Calculated properties

1. Bi1 Sb1 Te3 (space group No. 160): GW (G0W0 from PBE) calculated smallest valence-to-conduction band gap at the same k-point 0.531 eV
2. Ga2AlPAs2 (space group P3m1), +0.75% biaxial strain in the (11-20) plane: HSE06@PBE calculated smallest valence-to-conduction band gap at the same k-point 1.740 eV